## SrSi2-type barium disilicide, +1.5% strain applied along the [001] axis
TASK results
calculated band gap: 0.41 eV
observed: unstrained BaSi2 (phase not stated): band gap 1.3 eV (approximate value)